DFT results

formula	system	theory	remark	total energy of the capacitor minus that of its polar-film counterpart [meV per formula unit]	ΔE_interfaces+field relative to the polar capacitor [J/m^2]
a shorted capacitor of tetragonal (P42/nmc) Hf0.5Zr0.5O2 (100) between O-ended IrO2(100) electrodes	8 cation planes thick, ordered alloy, clamped to the polar phase's lattice, pseudocubic indices, fourfold axis in the plane along the polar phase's long axis, rutile IrO2 strained to fit the film, abrupt single-domain model	PBEsol on r²SCAN+rVV10 geometries	not checked against measurements; an electrode reconstructed; the reference film became distorted at an interface	-16	-0.73